Relaxed structures from a DFT study of Mo((CH3)3CN)2(N(CH3)2)2 adsorbed on Mo(321) precovered with 5.4 CO per nm²

They can include metastable forms and reference structures, such as a clean host or a free molecule. Learned potentials proposed many of the starting structures, and made any amorphous part.

A slab (C21H30Mo100N4O9), relaxed in rev-vdW-DF2 with the first 45 atoms held:
164
Lattice="13.6343 0 0 -5.9991 12.2436 0 0 0 30" pbc="T T F"
Mo 0 0 6
Mo 2.363 1.36 6
Mo 4.727 2.721 6
Mo 7.09 4.081 6
Mo 9.453 5.442 6
Mo -1.818 6.802 6
Mo 0.545 8.162 6
Mo 2.909 9.523 6
Mo 5.272 10.883 6
Mo 9.271 0.291 6.841
Mo 11.635 1.652 6.841
Mo 0.364 3.012 6.841
Mo 2.727 4.373 6.841
Mo 5.09 5.733 6.841
Mo 7.453 7.093 6.841
Mo -3.818 8.454 6.841
Mo -1.454 9.814 6.841
Mo 0.909 11.175 6.841
Mo 4.908 0.583 7.683
Mo 7.272 1.943 7.683
Mo 9.635 3.304 7.683
Mo -1.636 4.664 7.683
Mo 0.727 6.025 7.683
Mo 3.09 7.385 7.683
Mo 5.454 8.745 7.683
Mo 7.817 10.106 7.683
Mo -3.454 11.466 7.683
Mo 0.545 0.875 8.525
Mo 2.909 2.235 8.525
Mo 5.272 3.595 8.525
Mo 7.635 4.956 8.525
Mo 9.998 6.316 8.525
Mo -1.272 7.677 8.525
Mo 1.091 9.037 8.525
Mo 3.454 10.397 8.525
Mo 5.817 11.758 8.525
Mo 9.817 1.166 9.366
Mo 12.18 2.526 9.366
Mo 0.909 3.887 9.366
Mo 3.272 5.247 9.366
Mo 5.636 6.608 9.366
Mo 7.999 7.968 9.366
Mo -3.272 9.328 9.366
Mo -0.909 10.689 9.366
Mo 1.454 12.049 9.366
Mo 3.103 0.101 10.203
Mo 5.456 1.459 10.212
Mo 7.828 2.829 10.174
Mo 10.185 4.195 10.199
Mo -1.075 5.553 10.212
Mo 1.283 6.913 10.208
Mo 3.64 8.29 10.221
Mo 5.995 9.635 10.198
Mo -5.279 10.978 10.205
Mo 1.09 1.753 11.007
Mo 12.389 0.417 11.064
Mo 3.476 3.125 11.061
Mo 5.843 4.494 11.054
Mo 8.203 5.88 11.056
Mo -3.056 7.215 11.054
Mo -0.721 8.583 11.104
Mo 1.632 9.939 11.069
Mo 4.004 11.302 11.074
Mo 6.178 7.49 11.844
Mo 7.964 0.719 11.915
Mo 10.379 2.052 11.883
Mo -0.903 3.412 11.911
Mo 1.47 4.754 11.89
Mo 3.819 6.107 11.896
Mo 8.555 8.885 11.913
Mo -2.703 10.205 11.884
Mo -0.367 11.556 11.923
Mo 3.677 0.942 12.747
Mo 6.031 2.376 12.713
Mo 8.374 3.69 12.7
Mo 10.77 5.083 12.679
Mo -0.414 6.416 12.74
Mo 1.889 7.788 12.737
Mo 4.207 9.143 12.748
Mo 6.522 10.55 12.727
Mo -4.618 11.907 12.694
Mo 1.613 2.633 13.485
Mo 4.046 3.932 13.481
Mo 6.339 5.31 13.507
Mo 2.117 10.794 13.54
Mo 4.463 12.198 13.475
Mo 12.9 1.199 13.601
Mo 8.714 6.645 13.557
Mo -2.538 7.995 13.644
Mo -0.135 9.441 13.722
Mo -4.723 9.799 14.221
Mo 1.976 5.51 14.321
Mo 4.378 6.794 14.322
Mo 6.023 0.407 14.433
Mo 8.464 1.441 14.376
Mo 10.76 2.981 14.393
Mo -0.525 4.383 14.429
C 9.203 4.719 14.396
Mo 6.681 8.141 14.402
Mo -2.154 11.035 14.384
C 7.647 11.507 14.397
C -1.657 6.351 14.548
C 1.387 3.45 15.242
O 13.199 0.051 15.338
C -3.506 8.024 15.404
O 9.617 4.324 15.563
C 3.954 5.408 15.748
O -1.559 5.746 15.664
H 0.923 6.956 15.704
H 2.278 8.169 15.742
H -3.704 12.112 15.663
H 4.752 10.172 15.835
H 4.222 11.901 15.775
C 12.02 2.554 15.924
C 6.61 6.77 15.868
Mo 1.13 10.989 15.94
N 0.324 8.969 15.966
C 7.132 9.288 16.017
N -1.032 11.67 15.972
N 7.493 0.812 16.053
O 1.078 4.353 16.083
H 3.643 1.8 16.178
C 1.308 7.902 16.177
H 7.677 3.585 16.283
C 4.242 10.975 16.405
O -3.794 7.907 16.548
H -3.422 10.494 16.525
H 9.759 2.011 16.613
C -3.381 11.601 16.607
H 6.065 3.018 16.746
O 3.982 4.705 16.704
H -1.62 9.353 16.722
N 2.893 10.59 16.749
O 6.737 6.114 16.836
H -1.14 7.641 16.768
O -1.095 2.314 16.946
C -0.787 8.673 16.892
C 7.115 3.052 17.06
O 7.3 9.777 17.066
C -1.996 12.089 17.061
C 3.889 1.371 17.161
H 1.431 7.656 17.247
C 7.696 1.655 17.289
H 4.857 11.214 17.291
H -4.18 11.869 17.317
H 4.801 1.847 17.522
C 9.211 1.757 17.537
H 9.621 0.813 17.92
H 3.074 1.635 17.854
H -0.446 8.786 17.939
H 7.184 3.66 17.975
H 3.452 8.935 17.966
C 2.863 9.87 18.019
H 9.427 2.559 18.259
H 1.831 9.611 18.307
C -1.685 11.433 18.421
H -2.159 10.447 18.509
C 7.121 1.028 18.563
H 6.032 1.053 18.607
H -0.608 11.3 18.576
H 1.464 12.231 18.677
H 3.292 10.492 18.826
H -2.072 12.061 19.237
H 7.497 1.593 19.43

A slab (C21H30Mo100N4O9), relaxed in rev-vdW-DF2 with the first 45 atoms held:
164
Lattice="13.6343 0 0 -5.9991 12.2436 0 0 0 30" pbc="T T F"
Mo 0 0 6
Mo 2.363 1.36 6
Mo 4.727 2.721 6
Mo 7.09 4.081 6
Mo 9.453 5.442 6
Mo -1.818 6.802 6
Mo 0.545 8.162 6
Mo 2.909 9.523 6
Mo 5.272 10.883 6
Mo 9.271 0.291 6.841
Mo 11.635 1.652 6.841
Mo 0.364 3.012 6.841
Mo 2.727 4.373 6.841
Mo 5.09 5.733 6.841
Mo 7.453 7.093 6.841
Mo -3.818 8.454 6.841
Mo -1.454 9.814 6.841
Mo 0.909 11.175 6.841
Mo 4.908 0.583 7.683
Mo 7.272 1.943 7.683
Mo 9.635 3.304 7.683
Mo -1.636 4.664 7.683
Mo 0.727 6.025 7.683
Mo 3.09 7.385 7.683
Mo 5.454 8.745 7.683
Mo 7.817 10.106 7.683
Mo -3.454 11.466 7.683
Mo 0.545 0.875 8.525
Mo 2.909 2.235 8.525
Mo 5.272 3.595 8.525
Mo 7.635 4.956 8.525
Mo 9.998 6.316 8.525
Mo -1.272 7.677 8.525
Mo 1.091 9.037 8.525
Mo 3.454 10.397 8.525
Mo 5.817 11.758 8.525
Mo 9.817 1.166 9.366
Mo 12.18 2.526 9.366
Mo 0.909 3.887 9.366
Mo 3.272 5.247 9.366
Mo 5.636 6.608 9.366
Mo 7.999 7.968 9.366
Mo -3.272 9.328 9.366
Mo -0.909 10.689 9.366
Mo 1.454 12.049 9.366
Mo 3.102 0.094 10.214
Mo 5.44 1.447 10.23
Mo 7.827 2.807 10.185
Mo 10.178 4.181 10.189
Mo -1.069 5.539 10.21
Mo 1.276 6.914 10.194
Mo 3.64 8.276 10.219
Mo 6 9.629 10.17
Mo -5.262 10.988 10.197
Mo 1.095 1.746 11.007
Mo 3.465 3.136 11.047
Mo 5.829 4.481 10.999
Mo 8.192 5.842 11.02
Mo 12.384 0.419 11.067
Mo -3.053 7.217 11.081
Mo -0.715 8.586 11.083
Mo 1.625 9.941 11.096
Mo 3.983 11.322 11.094
Mo 10.364 2.034 11.89
Mo -0.901 3.422 11.905
Mo 1.495 4.778 11.89
Mo 3.829 6.164 11.887
Mo 6.222 7.473 11.921
Mo 8.579 8.869 11.88
Mo -2.702 10.229 11.87
Mo 7.951 0.701 11.952
Mo -0.372 11.562 11.96
Mo 6.546 10.471 12.622
Mo 6.095 2.44 12.69
Mo 8.401 3.721 12.726
Mo 10.777 5.077 12.663
Mo -0.432 6.424 12.745
Mo 4.284 9.151 12.692
Mo 3.653 0.994 12.81
Mo 1.837 7.804 12.77
Mo -4.645 11.873 12.763
Mo 1.559 2.642 13.472
Mo 4.056 3.999 13.544
Mo 6.313 5.404 13.512
Mo -2.509 8.003 13.542
Mo 4.467 12.167 13.492
Mo 12.907 1.116 13.568
Mo 8.786 6.688 13.663
Mo 2.115 10.69 13.704
Mo -0.24 9.428 13.765
Mo -4.638 9.716 14.231
Mo 2.01 5.564 14.288
Mo 8.473 1.317 14.428
Mo 10.83 2.899 14.375
Mo -0.568 4.353 14.42
C 9.293 4.675 14.428
Mo 6.728 8.252 14.367
C 2.935 8.925 14.433
Mo -2.208 10.96 14.416
C 7.303 11.482 14.412
Mo 5.909 0.44 14.469
C 4.814 2.166 14.517
C -1.78 6.287 14.489
Mo 4.139 7.03 14.462
C 1.359 3.52 15.201
O 4.398 3.105 15.331
C 6.11 6.253 15.256
O 7.362 10.545 15.359
C 8.997 7.622 15.464
O 9.655 4.211 15.577
O -1.677 5.689 15.618
O 3.373 8.475 15.597
C 12.035 2.148 15.814
H 7.392 3.479 15.924
H 0.384 6.926 15.885
H -3.919 11.915 15.934
O 1.122 4.462 16.039
N -1.202 11.679 16.033
N 7.354 0.78 16.081
O 5.825 7.149 16.117
N -0.133 8.982 16.067
Mo 0.843 10.963 16.093
H 4.063 11.469 16.24
H -1.841 7.747 16.384
H 1.737 7.996 16.384
H -2.183 9.483 16.403
H 3.111 1.704 16.546
H 9.699 1.828 16.462
C 0.671 7.811 16.479
O 9.15 7.928 16.612
C -1.444 8.726 16.678
O 12.595 1.781 16.783
H 5.971 3.143 16.906
C 7.066 3.127 16.914
C -3.552 11.52 16.91
H 4.437 9.901 17.009
H -3.68 10.43 16.968
C 3.848 10.828 17.11
C 7.619 1.732 17.231
N 2.43 10.517 17.178
C -2.12 12.022 17.198
C 3.719 1.292 17.36
H 4.672 1.82 17.363
C 9.146 1.813 17.424
H 0.454 7.554 17.532
H -4.254 11.949 17.645
H 7.427 3.857 17.655
H -1.354 8.713 17.78
H 9.427 2.74 17.943
H 9.526 0.954 17.987
H 4.192 11.34 18.027
H 3.196 1.499 18.307
C 2.134 9.809 18.42
H 2.696 8.858 18.47
H 1.061 9.579 18.509
C -1.619 11.383 18.51
H 5.971 1.278 18.622
C 7.062 1.254 18.576
H -1.98 10.357 18.63
H -0.521 11.368 18.562
H 7.416 0.24 18.808
H 2.423 10.419 19.298
H 7.44 1.926 19.363
H -1.979 11.963 19.372
